Simulation summary

Task: estimate the HSE06+D3 result for TlAsO2 (No. 15).
Answer: theoretical least direct gap 2.88 eV, density 7.00 g/cm³ and energy above competing phases 69 meV/atom

Q: What does r2SCAN+U give for NASICON-type MnTi4(PO4)6?
A: The theoretical least direct gap is 3.05 eV.